Simulation summary

HfRuGa<sub>2</sub> [#63], in the HfCoGa<sub>2</sub> lattice | r²SCAN+rVV10 | density of states within about 0.2 eV of the Fermi level: 0.675 states/eV per atom
VRuGa [#194] | rMS-RPBEl | density of states within about 0.2 eV of the Fermi level: 0.667 states/eV per atom
Ge<sub>7</sub>C [#25], +3% biaxial strain parallel to (010), zero out-of-plane strain | PBEsol | density of states within about 0.2 eV of the Fermi level: 0.089 states/eV per atom | energy relative to the unstrained cell: 19.88 meV/atom | mean in-plane stress, positive in tension: 5.137 GPa
HfNiAl [#189] | r²SCAN | density of states within about 0.2 eV of the Fermi level: 0.364 states/eV per atom
Pt<sub>5</sub>ZnAl<sub>2</sub> [#65], in the Ni<sub>5</sub>ZnAl<sub>2</sub> lattice | AM05 | density of states within about 0.2 eV of the Fermi level: 0.121 states/eV per atom
K<sub>2</sub>Cu<sub>2</sub>CrTe<sub>4</sub> [#12] | HSE06 | density of states within about 0.2 eV of the Fermi level: 0.213 states/eV per atom | spin polarisation near the Fermi level: 7.88 % | largest spin moment on one atom: 3.455 μB
WVSSe<sub>3</sub> [#156] | TM | density of states within about 0.2 eV of the Fermi level: 0.536 states/eV per atom
Pd<sub>2</sub>NiSiGe<sub>2</sub> [#115] | SG4 | density of states within about 0.2 eV of the Fermi level: 0.306 states/eV per atom